Computed values

With r2SCAN+rVV10, we obtain for a surface Ru atom (bonded to 6 Al and 4 Ru, and to N and Al of the adsorbate; 0.2 Å above the adsorbate-free surface's top heavy atom; one of 2 alike) beside intact adsorbed Al(NMe2)3 on bare, unpassivated (110) RuAl (adsorbate coverage of 1.00 per nm²) a length of the shortest ruthenium–aluminum bond of 2.58 Å, a d_max(Ru–Al) of 2.71 Å, a minimum bond distance r_min(Ru–Ru) of 2.92 Å, a largest bonded Ru–Ru distance of 3.12 Å, a Ru–N bond length to the adsorbate of 2.28 Å and a Ru–Al bond length to the adsorbate of 2.64 Å.